First-principles data

## AuGaS2 (space group I-42d, No. 122), at the lattice parameters of AgGaS2
HSE06 results
calculated band gap: 1.04 eV

## TiCo4Al5 (space group P4/mmm, No. 123)
r2SCAN results
energy of formation: -0.54 eV/atom

## CoPt2Cu3 (space group Pmmm), +1.5% biaxial strain in the (001) plane, other dimensions held
HSE06 results
density of states within about 0.2 eV of the Fermi level: 0.272 states/eV per atom
spin polarisation near the Fermi level: -13.85 %
largest spin moment on one atom: 2.431 μB

## Hg2Zn4SeTe5 (space group P3m1, No. 156)
HSE06 results
volume: 30.0 Å³/atom

## MgYAu2 (space group P63/mmc, No. 194)
OFR2 results
volume: 20.5 Å³/atom

## CaIrIn2 (space group Cmcm, No. 63)
OFR2 results
density of states within about 0.2 eV of the Fermi level: 0.461 states/eV per atom

## SrCuO6I (space group P-31c, No. 163)
PET-OMat-S (machine-learned potential) results
volume: 14.2 Å³/atom

## Ga2Al6N4Sb3As (space group Cm), +4.5% uniaxial strain along [010]
r2SCAN results
density of states within about 0.4 eV of the Fermi level: 0.167 states/eV per atom
energy relative to the unstrained cell: 9.852 meV/atom
uniaxial stress, positive in tension: 4.148 GPa